First-principles data

Task: estimate the r²SCAN on r²SCAN+rVV10 geometries result for a surface Si atom (bonded to 3 Co and 2 Si, and to Si of the adsorbate; level with the adsorbate-free surface's top heavy atom) beside intact adsorbed SiH2 on CoSi2(111) (bare, Si-Co-Si termination) (coverage 0.91 per nm²).
Answer: Bader charge on Si in the ground state 0.38 e and Bader charge of Si with the core hole (hole charge included) -0.64 e

Task: estimate the r²SCAN on r²SCAN+rVV10 geometries result for a Si atom (in SiH2; bonded to 2 H, and to 2 Ru of the surface) of reacted SiH4 (split into SiH2 (on Ru) and 2 × H (on Ru)) on pristine RuAl(110) (coverage 1.00 per nm²) (remark: other products may be lower).
Answer: Bader charge on Si in the ground state 1.61 e, Bader charge of Si with the core hole (hole charge included) 0.54 e and adsorbate Bader electron gain in the core-hole state (overstates charge transfer) 1.46

Task: estimate the r²SCAN on r²SCAN+rVV10 geometries result for a surface Si atom (bonded to 3 N, and to Cl of the adsorbate; 0.4 Å below the adsorbate-free surface's top heavy atom) beside intact adsorbed SiCl4 on bare β-Si3N4(0001) (coverage 0.67 per nm²) (remark: the surface is metastable, as it has a lower form; at best metastable, as a reacted form is lower).
Answer: Bader charge on Si in the ground state 3.02 e and Bader charge of Si with the core hole (hole charge included) 2.81 e

Q: What does r2SCAN meta-GGA give for the P-F pair (P_C–F_i) in 4H-SiC (4H polytype, charge 0, on the C site with 4 Si at 1.88 to 1.90 Å)?
A: The net Bader charge of one silicon atom located 1.8 Å from the centre of the defect is 2.69 e, the q_Bader(Si) averaged over 2 atoms 2.2 Å from the defect center is 2.66 e, the q_Bader(C) averaged over 4 atoms 2.6 Å from the defect center is -2.68 e, the q_Bader(Si) averaged over 2 atoms 2.7 Å from the defect center is 2.76 e, the net Bader charge of one silicon atom located 3.0 Å from the centre of the defect is 2.71 e and the net Bader charge of one silicon atom located 3.2 Å from the centre of the defect is 2.68 e.

Task: estimate the r2SCAN meta-GGA result for a substitutional Ag impurity at the Si site (Ag_Si) in α-quartz SiO2 (charge -1, atom: Si with 4 O at 1.59 to 1.64 Å, 3.3 Å from the defect).
Answer: ground-state Bader charge of Si 3.21 e and Δq_Bader(Si) relative to the pristine bulk -0.02 e

Q: What does r²SCAN on r²SCAN+rVV10 geometries give for a surface Si atom (bonded to H, 4 Ni and Si; 0.1 Å above the adsorbate-free surface's top heavy atom; one of 2 alike) beside reacted AsH3 (split into AsH (on Ni and Si) and 2 × H (on Si)) on pristine (010) facet of Pnma NiSi (smallest lattice constant b) (coverage 0.89 per nm²) (remark: the thin slab distorts; the surface is metastable, as it has a lower form; other products may be lower)?
A: The Bader charge on Si in the ground state is 0.86 e, the Bader charge of Si with the core hole (hole charge included) is -0.07 e and the spread of the Si 2p3/2 initial-state shifts across like atoms (highest minus lowest) is 0.09 eV.

Q: What does r²SCAN (VASP) give for Si_P at the (111) intrinsic stacking fault in AlP (space group F-43m, No. 216) (charge -1)?
A: The Bader charge of Si at the site nearest the fault plane is -2.3 e, the distance from Si on the site closest to the fault plane to its nearest Al neighbor is 2.378 Å, the Si off-site displacement (site nearest the fault plane) is 0.00 Å, the silicon Bader net charge away from the fault (bulk-like site) is -2.3 e, the d_min(Si–Al) far from the fault is 2.376 Å and the Si off-site displacement (far from the fault plane) is 0.00 Å.

Q: What does r²SCAN on r²SCAN+rVV10 geometries give for a Si atom (bonded to N and 3 C; one of 2 alike) of intact adsorbed SiMe3(NHSiMe3) on bare (001) surface of C54-TiSi2 (coverage 0.64 per nm²) (remark: the thin slab distorts; the surface is metastable, as it has a lower form; a bond of the surface opens; the hole is probably overscreened in this small cell)?
A: The Bader charge of Si with the core hole (hole charge included) is 2.19 e and the adsorbate Bader electron gain in the core-hole state (overstates charge transfer) is 0.30.

Task: estimate the r²SCAN on r²SCAN+rVV10 geometries result for a Si atom (in Cl2Si; bonded to 2 Cl, and to 4 W of the surface) of reacted Si2Cl6 (split into ClSi (on W), Cl2Si (on W) and 3 × Cl (on W)) on bare W(110) slab (coverage 0.88 per nm²) (remark: other products may be lower).
Answer: Bader charge on Si in the ground state 1.00 e, Bader charge of Si with the core hole (hole charge included) 0.23 e and adsorbate Bader electron gain in the core-hole state (overstates charge transfer) 1.36

Task: estimate the r²SCAN on r²SCAN+rVV10 geometries result for a Si atom (bonded to 2 C and 2 Cl) of intact adsorbed SiMe2Cl2 on Ru(0001), with a quarter layer of O in hcp hollows (2×2) (coverage 0.99 per nm²) (remark: at best metastable, as a reacted form is lower).
Answer: Bader charge on Si in the ground state 2.80 e, Bader charge of Si with the core hole (hole charge included) 1.83 e and adsorbate Bader electron gain in the core-hole state (overstates charge transfer) 0.52

Task: estimate the r²SCAN on r²SCAN+rVV10 geometries result for a surface Si atom (bonded to 3 Si, and to C of the adsorbate; 0.2 Å below the adsorbate-free surface's top heavy atom) beside reacted ZnMe2 (split into CH3Zn (on Si) and CH3 (on Si)) on bare Si(100), with buckled dimers (p(2×2)) (coverage 0.85 per nm²) (remark: other products may be lower).
Answer: Bader charge on Si in the ground state 0.84 e and Bader charge of Si with the core hole (hole charge included) -0.61 e

Task: estimate the r²SCAN on r²SCAN+rVV10 geometries result for a Si atom (bonded to 4 O, and to O of the surface) of intact adsorbed Si(OEt)4 on bare non-crystalline InGaZnO4 (coverage 0.86 per nm²) (remark: one small patch, and a learned potential made the glass; at best metastable, as a reacted form is lower).
Answer: Bader charge on Si in the ground state 3.21 e, Bader charge of Si with the core hole (hole charge included) 3.34 e and adsorbate Bader electron gain in the core-hole state (overstates charge transfer) 0.28

Q: What does r²SCAN on r²SCAN+rVV10 geometries give for a Si atom (bonded to 3 C and Te; one of 2 alike) of gaseous bis(trimethylsilyl)tellurium (Te(SiMe3)2) (isolated molecule)?
A: The Bader charge on Si in the ground state is 2.49 e and the Bader charge of Si with the core hole (hole charge included) is 1.34 e.

Q: What does r²SCAN on r²SCAN+rVV10 geometries give for a surface Si atom (bonded to Si and Ge, and to 2 O of the adsorbate; 2.5 Å below the adsorbate-free surface's top heavy atom) beside reacted O3 (split into 3 × O (on Si)) on OH/H-terminated Si0.5Ge0.5(100) (OH on Si and H on Ge of each dimer, alternating sides along the row) (coverage 0.82 per nm²) (remark: one random arrangement of the alloy; other products may be lower)?
A: The Bader charge on Si in the ground state is 1.74 e and the Bader charge of Si with the core hole (hole charge included) is 1.14 e.

Q: What does r²SCAN on r²SCAN+rVV10 geometries give for a Si atom (bonded to 2 H and 2 Si) of gaseous trisilane (Si3H8) (isolated molecule)?
A: The Bader charge on Si in the ground state is 1.38 e and the Bader charge of Si with the core hole (hole charge included) is -0.01 e.

Task: estimate the r²SCAN on r²SCAN+rVV10 geometries result for a Si atom (bonded to 4 Si) of gaseous neopentasilane (Si5H12) (isolated molecule).
Answer: Bader charge on Si in the ground state 0.09 e and Bader charge of Si with the core hole (hole charge included) -1.70 e